Computed values

When GeH$_{4}$ on the bare copper (111) surface (non-dissociative adsorption, θ = 1.14 nm⁻²) is calculated with r2SCAN+rVV10 (remark: at best metastable, as a reacted form is lower in r2SCAN+rVV10), the shortest bond from adsorbate H to surface Cu is 1.78 Å and the largest change in Ge-H bond length on adsorption is 0.064 Å.